DFT results

| Crystal | Case | Method | Remark | Result |
|---|---|---|---|---|
| clean Ru(0001) | bis(cyclopentadienyl)ruthenium adsorbed on a full inhibitor layer of pyridine (bound by pyridine → pyridine*; 2.5 per nm²), less one molecule per cell,, 1.57 nm² supercell | optB88-vdW//r2SCAN+rVV10 | not checked against measurements | molecular adsorption energy (negative if bound) -0.63 eV |
| amorphous indium gallium zinc oxide with an atomic ratio of In:Ga:Zn = 1:4:1 | In atom (bonded to 5 O; 3.41 Å from the defect) at an O vacancy (charge +2; the missing O was bonded to 2 In and 1 Ga; nearest metals Ga at 2.2 Å, In at 2.5 Å, In at 2.6 Å, Ga at 3.1 Å and In at 3.4 Å) | HSE06 on r2SCAN geometries | such values missed their lab check, which had only other elements; a learned potential made the glass; the sign means little, as η is near 1 | quadrupole coupling C_Q of ¹¹⁵In -174 MHz |